Computed values

According to PBE0@PBE, Be3 Mg1 O4 (0 1 0) (Cm, no. 8) (film thickness 4.3 Å) has an ionization energy of 7.5 eV.

According to PBEsol, B2 FeRh (1 1 0) (film thickness 6.3 Å) has a mean distance to the nearest neighbour of 2.539 Å, a distance between the film's outermost nuclei of 4.274 Å and a shortest distance between two atoms of 2.499 Å.

At the PW91 level, C1 N1 Ti2 (1 1 0) (P4/mmm, no. 123) (film thickness 6.4 Å) shows a surface energy of 1.5 J/m2.

According to PBEsol, Cd1 S4 Te1 Zn4 (0 1 0) (R3m, no. 160) (film thickness 8.0 Å) has an ionization energy of 5.6 eV.

According to PBEsol, a slab cut parallel to the (110) plane of Au1 Mg1 (~9 Å thick) has a lattice constant a of 3.256 Å, a lattice constant b of 4.605 Å, a mean distance to the nearest neighbour of 2.784 Å and a height between the outermost atoms of 6.997 Å.

At the PBEsol level, neutral B on the P site (B_{P}) in wurtzite BP (P63mc, no. 186) (48-atom supercell) shows a mean outward shift of the defect site's first shell of neighbours of -0.144 Å and a largest shift of a host atom of 0.145 Å.

According to PBE, an isolated sheet of Bi2 S3 Sb2 Te3 (remark: doubtful) has an electron affinity of 5.1 eV.

According to PBE+D3(BJ), a sheet of TiSSe (P-3m1) (3 layers) (remark: doubtful: the gap is so narrow that the bands may be crossed or inverted) has a calculated smallest direct gap of 0.653 eV.